DFT results

2×1-reconstructed 3C-SiC(001) surface, otherwise fully H-terminated, reaction SiH3CH3(g) → SiH2CH3* + H* (dissociative adsorption) at the two atoms of one dimer (bare Si and bare Si), in-plane supercell area 1.52 nm²; r2SCAN+rVV10 (remark: not checked against measurements); pre-reaction adsorption energy, negative when bound: -0.70 eV; reaction energy from separated reactants to product: -3.13 eV
dimerized Ge(100)-(2×1) with one terminal Ge-F bond per dimer atom, etch step (*Ge)2(*GeF)GeF + HF(g) → (*Ge)2GeF2 + *GeHF (HF breaking the Ge-Ge dimer bond), A<sub>cell</sub> = 1.28 nm²; rev-vdW-DF2//r2SCAN+rVV10 (remark: not checked against measurements); initial-state adsorption energy E<sub>ad</sub> (negative for binding): -0.50 eV
α-cristobalite SiO2(101) with 4.9 single silanols per nm², etch step (*NH)SiF2(CH3) + HCl(g) → *NH2 + SiClF2(CH3)(g) (HCl breaking the last Si-N back bond), 1.63 nm² cell; HSE06-D3(BJ)//r2SCAN+rVV10 with a ωB97M-V cluster correction (remark: not checked against measurements); initial-state adsorption energy E<sub>ad</sub> (negative for binding): -0.29 eV; energy of the separated products relative to the separated reactants: 0.08 eV; final-state energy relative to the separated reactants (products still adsorbed): -0.43 eV; desorption energy E<sub>des</sub> of the volatile product: 0.51 eV
clean InAs(001)-β2(2×4), reaction H2S(g) → SH* + H* (dissociative adsorption) at the two atoms of one dimer (bare As and bare As), the dimer is a top one, 2.96 nm² cell; RPBE//r2SCAN+rVV10 (remark: not checked against measurements); pre-reaction adsorption energy, negative when bound: -0.15 eV; reaction energy from separated reactants to product: 0.58 eV
hydroxylated α-Al2O3(0001), with 15.3 bridging OH per nm², reaction O-H* + As(NMe2)3 → O-As(NMe2)2* + HNMe2 (first ligand exchange), 1.37 nm² cell; r2SCAN+rVV10 (remark: not checked against measurements); reactant E<sub>ad</sub> (negative for exothermic adsorption): -0.74 eV; energy of the separated products relative to the separated reactants: -0.44 eV; reaction energy ΔE at the best site sampled, with reactants and products at infinite separation: -0.56 eV; energy change on going from infinitely separated reactants to surface-bound products, before any desorb: 0.39 eV
hydrogen-terminated silicon (111) with one Si-H bond per top-layer atom, etch step H(g) → H (on the site's neighbour Si), with none of the surface's bonds parted (the first reaction of H• near the Ge-Si back bond of (*Si)GeH2(OH)), A<sub>cell</sub> = 1.15 nm²; HSE06-D3(BJ)//r2SCAN+rVV10 (remark: not checked against measurements); initial-state adsorption energy E<sub>ad</sub> (negative for binding): -0.04 eV; product energy relative to the separated reactants: -0.52 eV
β-Si<sub>3</sub>N<sub>4</sub>(0001) surface with 6.0 NH<sub>2</sub> groups and 6.0 NH groups per nm², etch step (*N)2(*NH)ZrF + HF(g) → (*N)2ZrF2···*NH2 (HF adding across the Zr-N back bond (to *NH); Zr in place of the reacting Si atom; the site also has a dative bond to *NH), A<sub>cell</sub> = 1.50 nm²; RPBE//r2SCAN+rVV10 (remark: not checked against measurements); initial-state adsorption energy E<sub>ad</sub> (negative for binding): -0.41 eV; product energy relative to the separated reactants: -1.05 eV
bare MgO(100), ligand transfer O* + CF4 → O-CF3* + F*, which hands F to a top Mg atom (originally bonded to 5 O), 1.41 nm² cell; r2SCAN+rVV10 (remark: not checked against measurements); binding energy of the reactant on the surface before reaction (negative if bound): -0.27 eV; reaction energy relative to the separated reactants: -0.64 eV
fluorinated β-Ga<sub>2</sub>O<sub>3</sub> (010) surface with an F coverage of 11.6 nm⁻², ligand transfer F* + PCl3 → Cl* + PFCl2, which hands Cl to a top Ga atom (originally bonded to 3 F and 2 O), 1.37 nm² slab cell; rev-vdW-DF2//r2SCAN+rVV10 (remark: not checked against measurements; the surface is metastable, as it has a lower form); binding energy of the reactant on the surface before reaction (negative if bound): -0.68 eV; net reaction energy including product desorption, relative to the separated reactants: -0.51 eV; E(adsorbed products) − E(separated reactants): -0.92 eV; desorption energy of the product molecule: 0.41 eV; energy of reaction from isolated reactants to desorbed products, with the surface in its most stable structure found: -0.63 eV
non-crystalline HfO<sub>2</sub> with 6.7 F atoms per square nanometre, ligand transfer F* + Sn(acac)2 → acac* + SnF(acac), which hands acac to a top Hf atom (originally bonded to 5 F and 1 O), 1.19 nm² slab cell; rev-vdW-DF2//r2SCAN+rVV10 (remark: not checked against measurements; one patch of a glass that a learned potential made; the surface is metastable, as it has a lower form); binding energy of the reactant on the surface before reaction (negative if bound): -1.41 eV; net reaction energy including product desorption, relative to the separated reactants: -0.59 eV; E(adsorbed products) − E(separated reactants): -1.01 eV; desorption energy of the product molecule: 0.43 eV
monolayer MoS<sub>2</sub> with a top-layer S vacancy fraction of 1/16, etch step PF3(g) → F (on 2 Mo) + PF2 (near the surface, with no covalent bond to it) (PF3 breaking its P-F bond), A<sub>cell</sub> = 1.40 nm²; r2SCAN+rVV10 (remark: not checked against measurements); initial-state adsorption energy E<sub>ad</sub> (negative for binding): -0.25 eV; product energy relative to the separated reactants: 0.91 eV
clean germanium (001) surface with a 2×1 reconstruction, reaction H2O(g) → OH* + H* (dissociative adsorption; OH goes to the Ge atom and H to the Sn atom) at the two atoms of one dimer (bare Ge and bare Sn), in-plane supercell area 2.56 nm²; HSE06-D3(BJ)//r2SCAN+rVV10 (remark: not checked against measurements); pre-reaction adsorption energy, negative when bound: -0.60 eV; reaction energy from separated reactants to product: -0.72 eV
zinc-blende-structure ZnS(110), clean, etch step SF4(g) → F (on 1 Zn) + SF3 (on 1 S and 1 Zn) (SF4 breaking its S-F bond), 1.22 nm² slab cell; RPBE//r2SCAN+rVV10 (remark: not checked against measurements); binding energy of the reactant on the surface before reaction (negative if bound): 0.06 eV; reaction energy relative to the separated reactants: 0.67 eV
bare AlSb(110), reaction Zn(CH3)2(g) → ZnCH3* + CH3* (dissociative adsorption; ZnCH3 goes to the Sb atom and CH3 to the Al atom) at two bonded surface atoms (bare Al and bare Sb), in-plane supercell area 1.61 nm²; RPBE//r2SCAN+rVV10 (remark: not checked against measurements); pre-reaction adsorption energy, negative when bound: 0.16 eV; reaction energy from separated reactants to product: -0.60 eV
clean InP(110), etch step *PH + HCl(g) → Cl (on 1 In) + *PH-H (HCl splitting its H-Cl bond; once the site has reacted with 1 HCl), A<sub>cell</sub> = 1.47 nm²; HSE06-D3(BJ)//r2SCAN+rVV10 (remark: not checked against measurements); initial-state adsorption energy E<sub>ad</sub> (negative for binding): -0.86 eV; product energy relative to the separated reactants: -0.53 eV
chlorine-passivated Si<sub>0.5</sub>Ge<sub>0.5</sub>(100)-2×1 surface with a single Cl bonded to every dimer atom, etch step (*Ge)GeCl3 + H(g) → *Ge• + GeHCl3(g) (H• breaking the last Ge-Ge back bond; once the site has reacted with 2 Cl2), at a site with one Ge that starts bonded to Cl at 2.17, Cl at 2.17, Cl at 2.19 and Ge at 2.57 Å, whose 2.57 Å bond breaks, 1.22 nm² cell; RPBE//r2SCAN+rVV10 (remark: not checked against measurements; includes the strain of a crowded layer; one random arrangement of the alloy); initial-state adsorption energy E<sub>ad</sub> (negative for binding): 0.08 eV